First-principles data

1. diamond cubic Si (Fd-3m), S on Si's site next to interstitial F, in its lowest form at each charge: HSE (remark: it may have changed its form; a charge isn't stable at this strain) E_f(ε) − E_f(0) for charge state q = 0, biaxial strain ε = -2% in the (001) plane, most favorable orientation 40 meV, E_f(ε) − E_f(0) for charge state q = 0, biaxial strain ε = +2% in the (001) plane, most favorable orientation -273 meV, formation enthalpy change of the defect in charge state 0 with uniaxial loading along [110] to +1% strain, preferred orientation -114 meV